When interstitial H in amorphous In-Sn-Zn oxide (In:Sn:Zn = 3:1:2) (charge -1, with H bonded to In at 1.97 Å, In at 1.97 Å, In at 2.22 Å, and 2.34 Å from the nearest O) is calculated with DFT-r2SCAN (remark: a learned potential made the glass; this method's wavenumbers just missed their lab check), the top harmonic frequency among the H vibrations is 1418 cm^-1 and the q_Bader(H) is -0.48 e.

We ran HSE06//r2SCAN+rVV10 on Si(111), each top Si atom capped by one Cl, after adsorption of 1.7 Cl nm⁻² (1.15 nm² surface cell) (remark: a rebuilt layer, which a real surface needn't reach; r2SCAN+rVV10 missed its lab check on level shifts) and found that its valence-band maximum (VBM) of the upper half-slab on the absolute vacuum scale is -6.39 eV and its LUMO level of the upper half of the slab relative to vacuum is -4.59 eV.

When N on O's site in amorphous InGaZnO4 (charge 0, with N bonded to Ga at 1.89 Å, Zn at 1.95 Å, In at 2.20 Å) is calculated with DFT-r2SCAN (remark: a learned potential made the glass), the Bader charge of that N is -1.13 e.

When an O atom (bonded to 3 In and 1 Ga; 3.06 Å from the defect) at interstitial H (charge -1; as a hydroxyl; nearest metals Zn at 2.4 Å, In at 2.7 Å, In at 2.8 Å, Ga at 2.9 Å and In at 3.1 Å) in amorphous In-Ga-Zn oxide (In:Ga:Zn = 2:2:1) is calculated with LAK on r2SCAN geometries (remark: such values missed their lab check; a learned potential made the glass; metals trap two of the electrons, and in HSE06 such forms are almost never as stable as charge +1), the ¹⁷O NMR quadrupolar coupling parameter C_Q is -3.08 MHz.